Crystal, Space group, System, Functional, Remark, "Initial-state Mg 2p core-level shift (CLS) in binding energy vs. pristine bulk, mean over 2 atoms 2.4 Å from the defect centre [eV]", "Initial-state Mg 2p core-level binding energy shift relative to the pristine crystal, averaged over 2 atoms at 2.9 Å from the defect center (lower value of 2 inequivalent site types at that distance) [eV]", "Initial-state Mg 2p core-level shift (CLS, binding-energy scale) from pristine bulk for one atom in the shell 2.9 Å from the defect center, higher in value of the shell's 2 site classes [eV]", "Initial-state ΔE_B(Mg 2p), defective minus perfect crystal, for a single atom 3.6 Å from the defect centre (lower signed value of 2 site types there) [eV]", "Mg 2p BE(defective) − BE(pristine), initial state only, 2-atom mean for the higher-valued of 2 kinds of site at 3.6 Å from the defect centre [eV]"
cubic MgO (magnesium monoxide), "Fm-3m, No. 225", "nearest-neighbor B_Mg–Vac_O pair, net charge +3 e", DFT (r2SCAN), "such values missed their lab check, which had only other elements; the frozen core may make Mg's shifts 10 to 20% too large", 1.67, 1.10, 1.42, 1.25, 1.37